Calculated properties

ZrNiIr (P63/mmc); r2SCAN; volume: 15.0 Å³ per atom
(010) Sc2Si2O7 surface (P-1, no. 2); r2SCAN; surface energy: 0.93 J/m²
Sc4AsSe3 (I4/mmm, no. 139); r2SCAN; bulk modulus: 88 GPa
GaCrTeO6 (P4_2nm, no. 102), gap: HSE06, wavelength: 589, thickness: 500; r2SCAN+U with independent particles and HSE06's gap; absorption coefficient at 589 nm: 0.00 per μm; limiting solar efficiency of a film 500 nm thick: 0.0 %; electronic permittivity by independent particles: 4.09; Abbe number: 34.3
(10-1) La4AgTe3 surface (P2/c, no. 13); r2SCAN+rVV10; surface energy: 0.65 J/m²
Sr6RhPt (P-31c, no. 163); r2SCAN; formation energy: -0.38 eV per atom
CaLa2Te4 (I-42d, no. 122); r2SCAN+rVV10; formation energy: -1.88 eV per atom
C49 TiSi2 (Cmcm, no. 63); r2SCAN; product of λ and the phonons' mean square energy: 268 meV²; logarithmic mean energy of the phonons that couple in r2SCAN, with any correction for spin-orbit coupling: 32.2 meV
(100) α-ZnCl2 surface; r2SCAN+rVV10; surface energy: 0.39 J/m²
Pt2HgPo3 (P-3m1, no. 164); phonons alone in r2SCAN, at 300 K; mean free path of electrons at 300 K in r2SCAN: 7.5 nm
ordered Hg0.5Zn0.5Se0.5S0.5 (R3m, no. 160), temperature: 300, mass of: Hg, mass: 112.4; Boltzmann equation in r2SCAN+rVV10, with Hg's mass set to 112.4; share of the lattice thermal conductivity that is tunnelling between modes at 300 K by the Boltzmann equation in r2SCAN, with one element's mass changed: 5.44 %; share of the heat-carrying phonons' scattering that is by four-phonon collisions at 300 K by the Boltzmann equation in r2SCAN, with one element's mass changed: 36.4 %; free path beyond which half of the heat is carried at 300 K by the Boltzmann equation in r2SCAN, with one element's mass changed: 9.9 nm; lattice thermal conductivity along a at 300 K by the Boltzmann equation in r2SCAN, with one element's mass changed: 2.04 W/(m K); lattice thermal conductivity along b at 300 K by the Boltzmann equation in r2SCAN, with one element's mass changed: 2.04 W/(m K); lattice thermal conductivity along c at 300 K by the Boltzmann equation in r2SCAN, with one element's mass changed: 1.31 W/(m K)
Ca3Sn2O7 (Cmc2_1, no. 36); the Bethe-Salpeter equation (on r2SCAN's bands); binding energy of the lowest singlet exciton by the Bethe-Salpeter equation: 0.391 eV; height of the lowest singlet exciton above the lowest triplet: 78.0 meV; best-polarised oscillator strength of the first bright exciton: 0.69 per nm³; total oscillator strength of the first bright exciton: 0.23 per nm³; separation of the lowest singlet from the first that isn't dark: 0.000 meV; height of the first bright exciton above the lowest singlet: 112 meV
La2NiN (Cmcm, no. 63); a learned potential, harmonic, on a structure that the potential relaxed and DFT didn't; lowest optical phonon at Γ (negative if imaginary) by a learned potential: 65 cm⁻¹; highest phonon at Γ without the LO shift by a learned potential: 361 cm⁻¹; lowest phonon among the waves that double the cell (negative if imaginary) by a learned potential: 32 cm⁻¹; most imaginary phonon (negative, or 0 if there is none) by a learned potential: 0 cm⁻¹; top of the phonon spectrum by a learned potential: 368 cm⁻¹; mean phonon frequency by a learned potential: 161 cm⁻¹
ordered ZnTe0.2Se0.8 (I-4m2, no. 119); r2SCAN; formation energy: -0.78 eV per atom
Zr3NbCo8 (R3m); r2SCAN; volume: 13.7 Å³ per atom
ScHf5N5 (C2/m, no. 12); r2SCAN; bulk modulus: 240 GPa